DFT results

At the optB86b-vdW level, a stack of α-In2Se3-type In2S3 (fourfold side down), α-In2Se3-type In2S3 (fourfold side down) and α-In2Se3-type In2S3 (fourfold side up) (bottom to top) in AbBcA BcCaB CbAaC stacking (sites lettered from the bottom, anions in capitals) (remark: not checked against measurements; rough, as the gap is nearly or fully closed) shows a per-interface interlayer cohesive energy of 19.86 meV/Å^2, an electrostatic potential difference (vacuum above minus vacuum below) of -1033.0 mV and an out-of-plane dipole moment per unit area P_2D (positive upward) of -9.146 pC/m.
At the r2SCAN+rVV10 level, a 5-layer stack of WS2 in AbA CaC BcB AbA BaB stacking (sites lettered from the bottom, anions in capitals) (remark: not checked against measurements) shows a per-interface interlayer cohesive energy of 22.42 meV/Å^2, an electrostatic potential difference (vacuum above minus vacuum below) of 164.9 mV and an out-of-plane dipole moment per unit area P_2D (positive upward) of 1.460 pC/m.
At the optB86b-vdW level, a parallel bilayer of ZrS2 on H-MoTe2 sliding from AbA BcA to AbA CaB stacking (sites lettered from the bottom, anions in capitals, strained to a common lattice) (remark: not checked against measurements; rough, as the gap is nearly or fully closed; sensitive to the choice of valence shells) shows an interlayer binding energy (in AbA BcA stacking) of 25.32 meV/Å², a sliding barrier (out of AbA BcA stacking) of 36.65 meV per unit cell, a sliding barrier per area (out of AbA BcA stacking) of 3.300 meV/Å², an activation barrier E$_{a}$ for lateral sliding from the AbA CaB stacking order of 2.30 meV per unit cell and a peak interlayer shear stress (out of AbA BcA stacking) of 588 MPa.
At the DFT-LDA level, a 5-layer stack of BN in Ab Bc Ca Ac Ba stacking (sites lettered from the bottom, anions in capitals) (remark: not checked against measurements; the LDA lacks long-range dispersion) shows a per-interface interlayer cohesive energy of 10.19 meV/Å^2.
At the r2SCAN+rVV10 level, a 7-layer MoS$_{2}$ slab with the stacking sequence AbA-BcB-CaC-AbA-BcB-CaC-AbA (sites lettered from the bottom, anions in capitals) (remark: not checked against measurements) shows a per-interface interlayer cohesive energy of 22.20 meV/Å^2.
According to r2SCAN+rVV10, a bilayer of WSSe (Se-W-S from the bottom) on WSe2 sliding from AbA BaB to AbA CbC stacking (sites lettered from the bottom, anions in capitals, strained to a common lattice) (remark: not checked against measurements) has an interlayer E$_{b}$ (AbA BaB) of 22.06 meV/Å^2, an activation barrier E$_{a}$ for lateral sliding from the AbA BaB stacking order of 27.07 meV per unit cell, a sliding barrier per area (initial stacking AbA BaB) of 2.927 meV/Å^2, a barrier to interlayer slip out of AbA CbC stacking of 2.57 meV per unit cell and a peak interfacial shear stress for layers sliding out of the AbA BaB configuration of 597 MPa.
At the DFT-LDA level, a 3-monolayer-thick MoSe$_{2}$ film stacked as AbA CaC AbA (sites lettered from the bottom, anions in capitals) (remark: not checked against measurements; the LDA lacks long-range dispersion) shows a per-interface interlayer cohesive energy of 12.95 meV/Å^2.
According to DFT-LDA, a MoS$_{2}$/WS$_{2}$/MoS$_{2}$ van der Waals heterostructure with the bottom-to-top stacking sequence AbA/BcB/CaC (sites lettered from the bottom, anions in capitals, strained to a common lattice) (remark: not checked against measurements; the LDA lacks long-range dispersion) has a per-interface interlayer cohesive energy of 12.33 meV/Å^2.
At the DFT-LDA level, an antiparallel-stacked SnSe$_{2}$ bilayer (interlayer sliding, AbC AcB → AbC BaC) (at -4% biaxial strain, sites lettered from the bottom, anions in capitals) (remark: not checked against measurements; the LDA lacks long-range dispersion) shows an interlayer binding energy per unit area of 12.54 meV/Å^2.
According to optB86b-vdW, the MoS$_{2}$(1L)/Al$_{2}$Se$_{3}$(1L) stack (polar Al$_{2}$Se$_{3}$, α-In$_{2}$Se$_{3}$ prototype) (2×2 on √3×√3 cells, rotated by 30°, the polar layer strained to fit, the polar layer's dipole towards MoS2, which lies on its fourfold side) (remark: not checked against measurements) has an interlayer binding energy per unit area of 19.21 meV/Å^2, a d$_{int}$ (distance between the layers' facing atomic planes) of 3.410 Å and a vacuum-to-vacuum electrostatic potential step (top minus bottom) of 1.679 V.
According to optB86b-vdW, an antiparallel bilayer of SnS2 on GaS sliding from AbbA BaC to AbbA CbA stacking (sites lettered from the bottom, anions in capitals, strained to a common lattice) (remark: not checked against measurements; sensitive to the choice of valence shells) has an interlayer binding energy (in AbbA CbA stacking) of 19.57 meV/Å², a sliding barrier (out of AbbA CbA stacking) of 16.56 meV per unit cell, a sliding barrier per area (out of AbbA CbA stacking) of 1.453 meV/Å², a sliding barrier (out of AbbA BaC stacking) of 13.66 meV per unit cell and a peak interlayer shear stress (out of AbbA CbA stacking) of 342 MPa.
At the r2SCAN+rVV10 level, the MoSe$_{2}$(1L)/In$_{2}$S$_{3}$(1L) stack (polar In$_{2}$S$_{3}$, α-In$_{2}$Se$_{3}$ prototype) (2×2 on √3×√3 cells, rotated by 30°, the polar layer strained to fit, the polar layer's dipole away from MoSe2, which lies on its sixfold side) (remark: not checked against measurements; rough, as the gap is nearly or fully closed) shows an interlayer binding energy per unit area of 15.33 meV/Å^2, a d$_{int}$ (distance between the layers' facing atomic planes) of 3.400 Å and a transferred electron density Δn from the polar layer to MoSe$_{2}$ of -3.86 ×10¹² cm⁻².
According to rev-vdW-DF2, a stack of two identically oriented WSe$_{2}$ monolayers gliding from the AbA BcB to the AbA CaC arrangement (sites lettered from the bottom, anions in capitals) (remark: not checked against measurements; sensitive to the choice of valence shells) has an interlayer binding energy per unit area of 22.26 meV/Å^2, a sliding barrier ΔE of 16.40 meV per unit cell, a barrier height per unit area along the sliding path of 1.741 meV/Å^2 and a peak interlayer shear stress τ$_{max}$ of 463 MPa.
According to r2SCAN+rVV10, monolayer MoS2 on a polar monolayer of CuGaP2Se6 (2×2 on 1×1 cells, the polar layer strained to fit, the polar layer's dipole away from MoS2, which lies on its side without the Cu) (remark: not checked against measurements) has an interlayer binding energy per unit area of 16.28 meV/Å^2, a d$_{int}$ (distance between the layers' facing atomic planes) of 3.410 Å, a vacuum-to-vacuum electrostatic potential step (top minus bottom) of -0.427 V and a transferred electron density Δn from the polar layer to MoS$_{2}$ of 2.27 ×10¹² cm⁻².
According to optB86b-vdW, a bilayer of α-In2Se3-type Ga2S3 (fourfold side down) sliding from AbBcA BaAcB to AbBcA CbBaC stacking (sites lettered from the bottom, anions in capitals) (remark: not checked against measurements; sensitive to the choice of valence shells) has an interlayer binding energy (in AbBcA BaAcB stacking) of 19.86 meV/Å² and a peak interlayer shear stress (out of AbBcA BaAcB stacking) of 322 MPa.
According to rev-vdW-DF2, an antiparallel-stacked PtS$_{2}$ bilayer (interlayer sliding, AbC AcB → AbC BaC) (at -4% biaxial strain, sites lettered from the bottom, anions in capitals) (remark: not checked against measurements; sensitive to the choice of valence shells) has an interlayer binding energy per unit area of 19.79 meV/Å^2, a sliding barrier ΔE of 18.87 meV per unit cell, a barrier height per unit area along the sliding path of 1.880 meV/Å^2 and a peak interlayer shear stress τ$_{max}$ of 488 MPa.